Calculated properties

rocksalt zirconium monoboride / PET-OMAD-S (machine-learned potential) (remark: without LO-TO splitting) / highest phonon wavenumber at q = 0 (without LO–TO splitting) 451 cm^-1
BaAl₂Si₂ in I4/mmm / DFT-PBEsol (remark: without LO-TO splitting) / highest phonon wavenumber at q = 0 (without LO–TO splitting) 346 cm^-1
TaNbMo₂ in Cmm2 / PET-OMAD-S (machine-learned potential) (remark: without LO-TO splitting) / highest phonon wavenumber at q = 0 (without LO–TO splitting) 236 cm^-1
Sb₃AlP₄ in P4̄m2 / DFT-PBEsol (remark: without LO-TO splitting) / highest phonon wavenumber at q = 0 (without LO–TO splitting) 419 cm^-1
breithauptite (NiSb) in P63/mmc, +3% uniaxial strain along [0001] / DFT-PBEsol (remark: without LO-TO splitting) / highest phonon wavenumber at q = 0 (without LO–TO splitting) 234 cm^-1
Hf₂Pd in I4/mmm, (001) in-plane biaxial strain of +0.5% / SevenNet-0 (machine-learned potential) (remark: without LO-TO splitting) / highest phonon wavenumber at q = 0 (without LO–TO splitting) 152 cm^-1
SbAl₃As₄ in P4̄3m / DFT-PBEsol (remark: without LO-TO splitting) / highest phonon wavenumber at q = 0 (without LO–TO splitting) 332 cm^-1
Zr₂Ag in I4/mmm / EAM (force field) (remark: doubtful: it relaxed to a cell whose proportions differ from the given one's by over 8%; without LO-TO splitting) / highest phonon wavenumber at q = 0 (without LO–TO splitting) 179 cm^-1